With r2SCAN+rVV10, we obtain for P-6m2 MoC(10-10) on P63/mmc Ru(10-10) a work of separation (WoS) of 5.43 J m-2, a minimum distance across the interface d_min of 2.09 Å and a work function of MoC minus that of Ru of 0.846 eV. Calculations on Fm-3m Cs2ZrCl6(100) on C2/c BiVO4(010) with r2SCAN+rVV10 yield a work of separation (WoS) of 0.229 J m-2, a minimum distance across the interface d_min of 3.04 Å and an interface dipole barrier of -0.927 eV. With r2SCAN+rVV10, we obtain for the AlGa3N4(010) [wurtzite (11-20)]/AlAs(110) interface a work of separation (WoS) of 1.35 J m-2, a minimum distance across the interface d_min of 1.86 Å and an interface dipole barrier of -0.211 eV. With r2SCAN+rVV10, we obtain for the BP(110)/InGaP2(112) [zincblende (110)] interface a work of separation (WoS) of 1.65 J m-2, a minimum distance across the interface d_min of 1.96 Å and an interface dipole barrier of 0.820 eV. With r2SCAN+rVV10, we obtain for Pm-3m YAg(111) on P4/mmm CoPt(101) a work of separation (WoS) of 3.38 J m-2, a minimum distance across the interface d_min of 2.71 Å and a work function of YAg minus that of CoPt of -2.35 eV. Calculations on 4H SiC(11-20) on Cmc21 Ge2ON2(110) with r2SCAN+rVV10 yield a work of separation (WoS) of 3.21 J m-2, a minimum distance across the interface d_min of 1.80 Å and an interface dipole barrier of 0.830 eV. With r2SCAN+rVV10, we obtain for the hexagonal CdSe(11-20)/K3AuO(110) interface, fit 2 a work of separation (WoS) of 0.307 J m-2, a minimum distance across the interface d_min of 3.17 Å and an interface dipole barrier of 2.76 eV. With r2SCAN+rVV10, we obtain for the bcc W(110)/rhombohedral InSe(0001) interface (remark: this method failed a lab check: work of separation) a work of separation (WoS) of 1.57 J m-2. With r2SCAN+rVV10, we obtain for the FeSe2(010)/ZnSb2O6(100) interface, fit 2 a work of separation (WoS) of 1.50 J m-2, a minimum distance across the interface d_min of 2.01 Å and an interface dipole barrier of -1.16 eV. Calculations on the InSe(0001) (P-6m2)/PoO2(111) interface with r2SCAN+rVV10 yield a work of separation (WoS) of 0.378 J m-2, a minimum distance across the interface d_min of 3.45 Å and an interface dipole barrier of -0.469 eV. With r2SCAN+rVV10, we obtain for P63/mmc Er(0001) on P63mc AlN(0001)A (remark: this method failed a lab check: work of separation) a work of separation (WoS) of 3.56 J m-2. With r2SCAN+rVV10, we obtain for the Y3Ge4(001)/InSe(0001) (P-6m2) interface (remark: this method failed a lab check: work of separation) a work of separation (WoS) of 0.775 J m-2. Calculations on the Mg(0001)/SiTe2(0001) interface with r2SCAN+rVV10 yield a work of separation (WoS) of 1.09 J m-2, a minimum distance across the interface d_min of 2.70 Å and a work function of Mg minus that of SiTe2 of -1.19 eV. With r2SCAN+rVV10, we obtain for the CeO2(110)/InTaO4(110) interface a work of separation (WoS) of 2.77 J m-2, a minimum distance across the interface d_min of 2.03 Å and an interface dipole barrier of -2.08 eV. With r2SCAN+rVV10, we obtain for the NaCl(100)/LiF(100) interface, fit 2 a work of separation (WoS) of 0.235 J m-2, a minimum distance across the interface d_min of 2.57 Å and an interface dipole barrier of 0.0830 eV. Calculations on the MgH2(110)/MoSe2(0001) interface with r2SCAN+rVV10 yield a work of separation (WoS) of 0.272 J m-2, a minimum distance across the interface d_min of 2.81 Å and an interface dipole barrier of 0.0174 eV.